perovskite CaTiO3 with 6 La for Ca and 6 Al for Ti in 8 formula units, one quasi-random cell, stress-free, space group Amm2, pseudocubic axes a ≤ b ≤ c
functional: PBEsol on r2SCAN+rVV10 geometries
remark: not checked against measurements
average BEC of O along a: -2.57 e
mean Born charge of oxygen in the b direction: -2.56 e
average c-axis Born charge of oxygen: -2.56 e

hcp Ca, (10-10) single crystal, transport along [-12-10], fully diffuse surface scattering (p = 0)
functional: r2SCAN + a Boltzmann size-effect model
295 K resistivity of a 5 nm-thick film: 23.1 μΩ-cm
295 K resistivity of a 10 nm-thick film: 17.0 μΩ-cm
295 K resistivity of a 20 nm-thick film: 13.3 μΩ-cm

α-cristobalite SiO2(101) slab with single (Q3) silanols at a coverage of 4.9 nm⁻², surface O atom (bonded to H and Si, and to Sn of the adsorbate; donating an H bond to O; level with the adsorbate-free surface's top heavy atom) beside intact adsorbed SnCl4, coverage 0.61 × 10¹⁴ cm⁻²
functional: PBEsol ΔSCF on r2SCAN+rVV10 geometries
remark: its lab check passed, but had no case like this
oxygen 1s ionisation energy referred to the adsorbate-free surface's vacuum level after calibration against a single measured line: 538.88 eV
O 1s binding energy shift relative to the substrate peak: 0.94 eV

a-In–Ga–Zn–O with cation ratio In:Ga:Zn = 1:1:4, Zn atom (bonded to 4 O; 2.64 Å from the defect) at an O vacancy holding two H (charge +2; as one H on metal and a hydroxyl; the missing O was bonded to 4 Zn; nearest metals Zn at 2.0 Å, Zn at 2.3 Å, Zn at 2.3 Å, Zn at 2.3 Å and Zn at 3.5 Å)
functional: LAK on r2SCAN geometries
remark: such values missed their lab check; a learned potential made the glass
⁶⁷Zn quadrupolar coupling constant C_Q: 25.3 MHz

gas-phase reaction Al(N(CH3)2)2F → AlH(N(CH3)2)F + CH3NCH2
functional: CCSD(T)//PBE0-D3(BJ)
remark: not checked against measurements
heat of reaction, ΔH, at 298 K: 162.0 kJ/mol

Ca-doped wurtzite ZnO with Ca on 25% of cation sites, (0001) film, +1% biaxial strain, one Zn36Ca12O48 SQS
functional: DFT-LDA
remark: the same calculation in r2SCAN+rVV10 missed its lab check
ion-clamped dielectric constant perpendicular to c: 4.34
high-frequency relative permittivity ε∞ along c: 4.35

CC(CF3)O adsorbed on the Ru (0001) facet
functional: RPBE//rev-vdW-DF2
remark: the same calculation in rev-vdW-DF2 missed its lab check
E_f (vs. CH4(g), H2O(g), HF(g), H2(g)): 6.43 eV

diamond cubic Si (space group Fd-3m), gold-boron pair (Au_Si–B_Si), charge +1, spin 1/2, about C3v symmetry, nucleus: Si with 4 Si at 2.35 to 2.39 Å, 3.61 Å from the atom with the most spin, mean of 3 alike
functional: r2SCAN on HSE06 geometries
remark: sensitive to the k-mesh; the isotropic part lacks core polarization
Fermi-contact hyperfine coupling a for silicon-29: -34.1 MHz
anisotropic part b of the silicon-29 hyperfine interaction (where A∥ = a + 2b): -6.33 MHz